rev-vdW-DF2 gives a 5-atom Cu cluster on single-layer hexagonal BN (lowest-energy structure found, unreacted with the surface) (remark: the same calculation in r2SCAN+rVV10 missed its lab check) an energy released per atom when isolated adatoms aggregate into the cluster (positive if exothermic) of 1.51 eV, a detachment energy of one atom to an isolated adatom of 1.83 eV, an energy per atom above the bulk-metal reference of 1.73 eV, an Eb = (E_slab + n E_atom − E_cluster/slab)/n of 1.87 eV and a fragmentation energy, N → 3 + 2 atoms, both fragments adsorbed of 1.71 eV.
r²SCAN+rVV10 gives Sn5 cluster adsorbed on monolayer MoS2 (lowest-energy structure found, unreacted with the surface) (remark: this method missed its lab check) an energy released per atom when isolated adatoms aggregate into the cluster (positive if exothermic) of 1.47 eV, a detachment energy of one atom to an isolated adatom of 2.00 eV, an Eb = (E_slab + n E_atom − E_cluster/slab)/n of 2.65 eV and a fragmentation energy, N → 3 + 2 atoms, both fragments adsorbed of 2.41 eV.
PBEsol predicts that a supported Sn_4 cluster on bare GaN(10-10) (lowest-energy structure found, unreacted with the surface) (remark: the same calculation in r2SCAN+rVV10 missed its lab check) has an energy released per atom when isolated adatoms aggregate into the cluster (positive if exothermic) of 0.75 eV, a detachment energy of one atom to an isolated adatom of 1.25 eV and a fragmentation energy, N → 2 + 2 atoms, both fragments adsorbed of 1.42 eV.
rev-vdW-DF2 predicts that a 2-atom tungsten cluster adsorbed on the hydrogen-passivated 4H-SiC(0001) surface (one H per outermost Si) (lowest-energy configuration found, surface reaction allowed) (remark: the same calculation in r2SCAN+rVV10 missed its lab check; it reacts with the surface, and a lower structure may well be missing) has an energy released per atom when isolated adatoms aggregate into the cluster (positive if exothermic) of 1.60 eV, an energy per atom above the bulk-metal reference of 3.80 eV and an Eb = (E_slab + n E_atom − E_cluster/slab)/n of 4.93 eV.
r²SCAN+rVV10 gives a cluster of 4 tungsten atoms on the (0001) face of α-Al2O3 fluorinated with 15.3 bridging fluorine atoms per square nanometer (lowest-energy structure found, unreacted with the surface) (remark: this method missed its lab check) an energy released per atom when isolated adatoms aggregate into the cluster (positive if exothermic) of 3.31 eV, a detachment energy of one atom to an isolated adatom of 5.14 eV, an energy per atom above the bulk-metal reference of 4.87 eV, an Eb = (E_slab + n E_atom − E_cluster/slab)/n of 3.48 eV and a fragmentation energy, N → 2 + 2 atoms, both fragments adsorbed of 5.72 eV.
RPBE gives cluster of 6 Cu atoms on Cu(111) (lowest-energy structure found, unreacted with the surface) (remark: the same calculation in r2SCAN+rVV10 missed its lab check) an energy released per atom when isolated adatoms aggregate into the cluster (positive if exothermic) of 0.30 eV, a detachment energy of one atom to an isolated adatom of 0.48 eV, an energy per atom above the bulk-metal reference of 0.40 eV, an Eb = (E_slab + n E_atom − E_cluster/slab)/n of 2.63 eV, a fragmentation energy, N → 4 + 2 atoms, both fragments adsorbed of 0.79 eV and a fragmentation energy, N → 3 + 3 atoms, both fragments adsorbed of 0.90 eV.
RPBE predicts that 4-atom In cluster on the Ru(0001) surface (lowest-energy structure found, unreacted with the surface) (remark: the same calculation in r2SCAN+rVV10 missed its lab check; a larger cell may hold a lower, longer shape) has an energy released per atom when isolated adatoms aggregate into the cluster (positive if exothermic) of 0.04 eV, a detachment energy of one atom to an isolated adatom of 0.01 eV, an Eb = (E_slab + n E_atom − E_cluster/slab)/n of 2.73 eV and a fragmentation energy, N → 2 + 2 atoms, both fragments adsorbed of 0.11 eV.
HSE06+D3(BJ)//r²SCAN+rVV10 gives a supported W_2 cluster on bare InP(110) (lowest-energy configuration found, surface reaction allowed) (remark: the same calculation in r2SCAN+rVV10 missed its lab check; an atom lies within the surface; it reacts with the surface, and a lower structure may well be missing) an energy released per atom when isolated adatoms aggregate into the cluster (positive if exothermic) of 0.43 eV and an Eb = (E_slab + n E_atom − E_cluster/slab)/n of 5.44 eV.
rev-vdW-DF2 predicts that Ir_4 on Si(111):CH3, one CH3 per outermost Si atom (lowest-energy structure found, unreacted with the surface) (remark: the same calculation in r2SCAN+rVV10 missed its lab check; may include a change of the surface itself; an atom lies within the surface; includes the cost of raising sunken adatoms to the surface; rests on an intact structure that is metastable against reacting with the surface) has an energy released per atom when isolated adatoms aggregate into the cluster (positive if exothermic) of 0.10 eV and a detachment energy of one atom to an isolated adatom of 1.76 eV.
rev-vdW-DF2 gives Ir4 cluster adsorbed on monolayer WS2 (lowest-energy structure found, unreacted with the surface) (remark: the same calculation in r2SCAN+rVV10 missed its lab check) an energy released per atom when isolated adatoms aggregate into the cluster (positive if exothermic) of 1.48 eV, a detachment energy of one atom to an isolated adatom of 2.47 eV, an energy per atom above the bulk-metal reference of 3.15 eV and an Eb = (E_slab + n E_atom − E_cluster/slab)/n of 4.56 eV.
RPBE gives a supported Au_5 cluster on bare TiN(100) (lowest-energy structure found, unreacted with the surface) (remark: the same calculation in r2SCAN+rVV10 missed its lab check; a larger cell may hold a lower, longer shape) an energy released per atom when isolated adatoms aggregate into the cluster (positive if exothermic) of 0.09 eV, a detachment energy of one atom to an isolated adatom of 0.11 eV, an energy per atom above the bulk-metal reference of 0.30 eV, an Eb = (E_slab + n E_atom − E_cluster/slab)/n of 2.16 eV and a fragmentation energy, N → 3 + 2 atoms, both fragments adsorbed of 0.76 eV.
PBEsol gives a 2-atom Rh cluster on bare monoclinic HfO2(-111) (lowest form found, unreacted with the surface) (remark: the same calculation in r2SCAN+rVV10 missed its lab check; rests on an intact structure that is metastable against reacting with the surface) an energy released per atom when isolated adatoms aggregate into the cluster (positive if exothermic) of 0.83 eV and a detachment energy of one atom to an isolated adatom of 1.66 eV.
r²SCAN+rVV10 gives a 6-atom Co cluster on Al(111) (lowest form found, unreacted with the surface) (remark: this method missed its lab check; a larger cell may hold a lower, longer shape; rests on an intact structure that is metastable against reacting with the surface) an energy released per atom when isolated adatoms aggregate into the cluster (positive if exothermic) of 0.79 eV, a detachment energy of one atom to an isolated adatom of 1.08 eV, an Eb = (E_slab + n E_atom − E_cluster/slab)/n of 3.95 eV, a fragmentation energy, N → 4 + 2 atoms, both fragments adsorbed of 1.39 eV and a fragmentation energy, N → 3 + 3 atoms, both fragments adsorbed of 1.27 eV.
RPBE gives a supported Ag_2 cluster on bare ZrN(100) (lowest-energy structure found, unreacted with the surface) (remark: the same calculation in r2SCAN+rVV10 missed its lab check) an energy released per atom when isolated adatoms aggregate into the cluster (positive if exothermic) of -0.02 eV, a detachment energy of one atom to an isolated adatom of -0.04 eV, an energy per atom above the bulk-metal reference of 0.57 eV and an Eb = (E_slab + n E_atom − E_cluster/slab)/n of 1.45 eV.
RPBE gives a 4-atom Ru cluster on bare cubic TaN(100), distorted (lowest form found, unreacted with the surface) (remark: the same calculation in r2SCAN+rVV10 missed its lab check; rests on an intact structure that is metastable against reacting with the surface; a soft, vacancy-free slab, unlike the real crystal) an energy released per atom when isolated adatoms aggregate into the cluster (positive if exothermic) of 0.59 eV.
r²SCAN+rVV10 gives 6-atom Mo cluster on the Ta(110) surface (lowest-energy structure found, unreacted with the surface) (remark: this method missed its lab check) an energy released per atom when isolated adatoms aggregate into the cluster (positive if exothermic) of 0.56 eV, a detachment energy of one atom to an isolated adatom of 0.84 eV, an energy per atom above the bulk-metal reference of 0.58 eV, an Eb = (E_slab + n E_atom − E_cluster/slab)/n of 5.40 eV, a fragmentation energy, N → 4 + 2 atoms, both fragments adsorbed of 0.90 eV and a fragmentation energy, N → 3 + 3 atoms, both fragments adsorbed of 1.12 eV.
rev-vdW-DF2 gives a 4-atom palladium nucleus on the graphene surface (lowest-energy structure found, unreacted with the surface) (remark: the same calculation in r2SCAN+rVV10 missed its lab check) an energy released per atom when isolated adatoms aggregate into the cluster (positive if exothermic) of 0.73 eV, a detachment energy of one atom to an isolated adatom of 1.59 eV, an energy per atom above the bulk-metal reference of 1.97 eV, an Eb = (E_slab + n E_atom − E_cluster/slab)/n of 2.05 eV and a fragmentation energy, N → 2 + 2 atoms, both fragments adsorbed of 1.83 eV.
PBEsol gives 6-atom In cluster on the W(110) surface (lowest-energy structure found, unreacted with the surface) (remark: the same calculation in r2SCAN+rVV10 missed its lab check; a larger cell may hold a lower, longer shape) an energy released per atom when isolated adatoms aggregate into the cluster (positive if exothermic) of 0.26 eV, a detachment energy of one atom to an isolated adatom of 0.32 eV, an Eb = (E_slab + n E_atom − E_cluster/slab)/n of 3.57 eV, a fragmentation energy, N → 4 + 2 atoms, both fragments adsorbed of 0.40 eV and a fragmentation energy, N → 3 + 3 atoms, both fragments adsorbed of 0.50 eV.
r²SCAN+rVV10 gives a 3-atom Al cluster on bare β-Mo2N(001) (lowest form found, unreacted with the surface) (remark: this method missed its lab check; the slab's magnetism may be an artefact) an energy released per atom when isolated adatoms aggregate into the cluster (positive if exothermic) of 0.21 eV, a detachment energy of one atom to an isolated adatom of 0.49 eV, an energy per atom above the bulk-metal reference of -0.54 eV and an Eb = (E_slab + n E_atom − E_cluster/slab)/n of 4.28 eV.
r²SCAN+rVV10 gives a 4-atom Cu cluster on the bare (001) surface of tetragonal, β-Mo2N-type W2N (lowest-energy structure found, unreacted with the surface) (remark: this method missed its lab check; the program warned about an electronic state; the slab's magnetism may be an artefact; the surface is metastable, as it has a lower form) an energy released per atom when isolated adatoms aggregate into the cluster (positive if exothermic) of 0.05 eV, a detachment energy of one atom to an isolated adatom of 0.24 eV, an energy per atom above the bulk-metal reference of 0.19 eV, an Eb = (E_slab + n E_atom − E_cluster/slab)/n of 3.95 eV and a fragmentation energy, N → 2 + 2 atoms, both fragments adsorbed of 1.31 eV.
HSE06+D3(BJ)//r²SCAN+rVV10 predicts that a supported W_6 cluster on bare MgO(100) (lowest-energy structure found, unreacted with the surface) (remark: the same calculation in r2SCAN+rVV10 missed its lab check) has an energy released per atom when isolated adatoms aggregate into the cluster (positive if exothermic) of 3.12 eV, an Eb = (E_slab + n E_atom − E_cluster/slab)/n of 4.82 eV and a fragmentation energy, N → 4 + 2 atoms, both fragments adsorbed of 5.20 eV.
RPBE gives a 4-atom Ru cluster on Ag(111) (lowest form found, unreacted with the surface) (remark: the same calculation in r2SCAN+rVV10 missed its lab check; its magnetic state differs between methods) an energy released per atom when isolated adatoms aggregate into the cluster (positive if exothermic) of 1.77 eV, a detachment energy of one atom to an isolated adatom of 2.74 eV, an energy per atom above the bulk-metal reference of 2.25 eV, an Eb = (E_slab + n E_atom − E_cluster/slab)/n of 3.73 eV and a fragmentation energy, N → 2 + 2 atoms, both fragments adsorbed of 2.97 eV.
PBEsol gives Cu_2 on ML 1T-HfS2 (lowest-energy structure found, unreacted with the surface) (remark: the same calculation in r2SCAN+rVV10 missed its lab check) an energy released per atom when isolated adatoms aggregate into the cluster (positive if exothermic) of -0.37 eV, a detachment energy of one atom to an isolated adatom of -0.73 eV, an energy per atom above the bulk-metal reference of 1.16 eV and an Eb = (E_slab + n E_atom − E_cluster/slab)/n of 2.92 eV.
r²SCAN+rVV10 predicts that W 5-atom cluster on α-cristobalite SiO2(101) with 4.9 Cl per square nanometre (lowest-energy structure found, unreacted with the surface) (remark: this method missed its lab check; rests on an intact structure that is metastable against reacting with the surface) has an energy released per atom when isolated adatoms aggregate into the cluster (positive if exothermic) of 3.82 eV, an energy per atom above the bulk-metal reference of 4.20 eV, an Eb = (E_slab + n E_atom − E_cluster/slab)/n of 4.16 eV and a fragmentation energy, N → 3 + 2 atoms, both fragments adsorbed of 7.26 eV.